{"formula": "LiBO4H4", "sg": "Pbca", "xc": "DFT-r2SCAN", "hole mass (along a) [m_e]": 8.2, "hole mass (along c) [m_e]": 12, "hole mass (along b) [m_e]": 29}